monoclinic Sr₇Au₅ in No. 12 by DFT (r2SCAN) -> shear modulus 12 GPa, Young's modulus 33 GPa
cubic SnSb₄Se₈ in No. 216 by r2SCAN+rVV10 -> shear modulus 5 GPa, Young's modulus 13 GPa
tetragonal VZn₂ in No. 139 by DFT (r2SCAN) -> shear modulus 54 GPa, Young's modulus 140 GPa
trigonal ordered CdSe₀.₈S₀.₂ in No. 156 by DFT (r2SCAN) -> shear modulus 15 GPa, Young's modulus 42 GPa
tetragonal iron trigallide in No. 136 by r2SCAN+rVV10 -> shear modulus 77 GPa, Young's modulus 191 GPa
cubic ordered Mg₀.₇₅Cd₀.₂₅Se in No. 215 by DFT (r2SCAN) -> shear modulus 17 GPa, Young's modulus 46 GPa
Sc5SnS4 in C2/m by DFT (r2SCAN) -> shear modulus 51 GPa, Young's modulus 129 GPa
tetragonal Ta₄CoNi in No. 97 by DFT (r2SCAN) -> shear modulus 79 GPa, Young's modulus 212 GPa
trigonal La₂PI₂ in No. 164 by r2SCAN+rVV10 -> shear modulus 15 GPa, Young's modulus 38 GPa
tetragonal Ti₄ZnBi₂ in No. 140 by r2SCAN+rVV10 -> shear modulus 51 GPa, Young's modulus 128 GPa
trigonal Zn₃In₂Se₆ in No. 156 by r2SCAN+rVV10 -> shear modulus 21 GPa, Young's modulus 55 GPa
tetragonal Li₂Rh₂C in No. 123 by DFT (r2SCAN) -> shear modulus 60 GPa, Young's modulus 155 GPa